With r2SCAN+D3(BJ)+SOC, we obtain for a Bi substitutional on Se (next to 3 W) in TaWS2Se2 (P3m1, #156) (1 of 8 replaced) (remark: doubtful) a DOS within ~0.4 eV of EF of 0.467 states/eV per atom.
With DFT (PBEsol), we obtain for Mo2CSi (P-6m2, #187) a DOS within ~0.4 eV of EF of 0.480 states/eV per atom.
Calculations on HfZrS3Te (P3m1) with PBE+D3(BJ) yield a DOS within ~0.4 eV of EF of 0.204 states/eV per atom.
Calculations on BiVC2 (P3m1, #156) with PBE+rVV10L yield a DOS within ~0.4 eV of EF of 0.479 states/eV per atom.
With LAK, we obtain for a neutral Ru vacancy in RuB2 (Pmmn) (24-atom cell) a DOS within ~0.4 eV of EF of 0.231 states/eV per atom.
With revTPSS, we obtain for Mo6SnS8 (R-3) (remark: doubtful) a DOS within ~0.4 eV of EF of 0.465 states/eV per atom.
With DFT-LDA, we obtain for a B substitutional on C in cubic Ti2C (with 12.5% boron) a DOS within ~0.4 eV of EF of 0.544 states/eV per atom.
Calculations on a neutral Ni vacancy in Cu7Ni (Fm-3m, #225) (32-atom host supercell) with DFT (PBE) yield a DOS within ~0.4 eV of EF of 0.386 states/eV per atom.
Calculations on rutile VO2 (P42/mnm, #136) with DFT (PBEsol) yield a DOS within ~0.4 eV of EF of 0.537 states/eV per atom, a spin polarization near the Fermi level of 71.34 % and a maximum site-projected spin moment of 1.016 μB.
With r2SCAN meta-GGA, we obtain for a vanadium substitutional on Ti (site 1 of 2) in WTi3C4 (R-3m, #166) (with 16.7% vanadium) a DOS within ~0.4 eV of EF of 0.322 states/eV per atom.
With DFT (PBEsol), we obtain for Sb substituting for Si in YRu2Si2 (I4/mmm) (1 in 10) a DOS within ~0.4 eV of EF of 0.505 states/eV per atom.
Calculations on neutral Ti on the Nb site in TiNbO4 (Pmma, #51) (24-atom host supercell) with DFT (PBEsol) yield a DOS within ~0.4 eV of EF of 0.572 states/eV per atom.
With DFT (PBE), we obtain for an Al substitutional on Si in TaGeSi (P3212, #153) (with 16.7% aluminum) a DOS within ~0.4 eV of EF of 0.295 states/eV per atom.
Calculations on TiC (P63/mmc, #194) with DFT (PBE) yield a DOS within ~0.4 eV of EF of 0.140 states/eV per atom.
Calculations on Si2CGe (Pmm2) with r2SCAN meta-GGA yield a DOS within ~0.4 eV of EF of 0.078 states/eV per atom.
Calculations on a Sn substitutional on Ti in osbornite (TiN) (1 of 16 replaced) with DFT-LDA yield a DOS within ~0.4 eV of EF of 0.385 states/eV per atom.
Calculations on a Mg substitutional on Ag (next to 2 Ag, 6 Mo and 4 Pt) in WMo3Pt2Ag2 (Pm, #6) (with 12.5% magnesium) with DFT (PBEsol) yield a DOS within ~0.4 eV of EF of 0.801 states/eV per atom.
With r2SCAN+D3(BJ), we obtain for a Bi substitutional on Te in WHfSe2Te2 (P-6m2, #187) (1 of 8 replaced) (remark: doubtful: the cell's symmetry or starting geometry may have kept it from a lower structure) a DOS within ~0.4 eV of EF of 0.438 states/eV per atom.
Calculations on a neutral Cu-on-Zn antisite in CuZnS2 (P3m1) (under +2% of biaxial strain in the (0001) plane, 36-atom cell) with DFT (PBEsol) yield a DOS within ~0.4 eV of EF of 0.564 states/eV per atom.
With DFT (PBE), we obtain for a neutral Te vacancy (next to 3 Nb) in NbWTe4 (P-6m2) (24-atom cell) a DOS within ~0.4 eV of EF of 0.246 states/eV per atom.
Calculations on a neutral Pd vacancy in PdNiSi2 (P21/m, #11) (32-atom host supercell) with r2SCAN meta-GGA yield a DOS within ~0.4 eV of EF of 0.308 states/eV per atom.
With vdW-DF-C09, we obtain for YSc3B8 (P6/mmm, #191) a DOS within ~0.4 eV of EF of 0.314 states/eV per atom.
With r2SCAN meta-GGA, we obtain for a neutral Pt vacancy (next to 6 Ga and 7 Pt) in Pt5Ga3 (Cmmm, #65) (32-atom host supercell) a DOS within ~0.4 eV of EF of 0.296 states/eV per atom.
With DFT-LDA, we obtain for a neutral Ga vacancy in InGaAsSb (R3m) (28-atom cell) a DOS within ~0.4 eV of EF of 0.310 states/eV per atom.
With PBE+D3, we obtain for a Ca substitutional on Sr (next to 5 P and 1 Sn) in Sr4Sn2BiSbP4 (Fmm2, #42) (1 of 8 replaced) a DOS within ~0.4 eV of EF of 0.304 states/eV per atom.
With rev-vdW-DF2, we obtain for a vanadium substitutional on W in TaWSe2Te2 (P-6m2, #187) (1 of 4 replaced) (remark: doubtful) a DOS within ~0.4 eV of EF of 0.523 states/eV per atom.
With DFT (PBE), we obtain for BaHfAl4 (R3m, #160) (at a (111) biaxial strain of +1%) a DOS within ~0.4 eV of EF of 0.601 states/eV per atom.
Calculations on Zr3CN (R3c) with DFT (PBEsol) yield a DOS within ~0.4 eV of EF of 0.606 states/eV per atom.
Calculations on ScVSi2S2 (P4mm, #99) with DFT (PBE) yield a DOS within ~0.4 eV of EF of 0.455 states/eV per atom.
Calculations on W2MoSi6 (Fmmm, #69) with DFT (PBEsol) yield a DOS within ~0.4 eV of EF of 0.132 states/eV per atom.
With SCAN, we obtain for HfTi3Si8 (Amm2, #38) a DOS within ~0.4 eV of EF of 0.254 states/eV per atom.
Calculations on neutral Mo on the Nb site in NbMoSe4 (P-6m2, #187) (24-atom host supercell) with SCAN (remark: doubtful) yield a DOS within ~0.4 eV of EF of 0.278 states/eV per atom.